Computed values

We ran r²SCAN+D3(BJ) on NbWMoS₆ (P3m1, no. 156) (+3% uniaxial strain along [11-20]) and found that its volume is 18.5 Å³/atom.